DFT results

C1 Li1 in Immm, No. 71, at 2 GPa / LDA / calculated smallest valence-to-conduction band gap at the same k-point 3.171 eV
Cu2 Ir1 in I4/mmm, No. 139 / LDA (remark: doubtful: it includes the strain energy of another functional's geometry) / E_f 0.17 eV atom⁻¹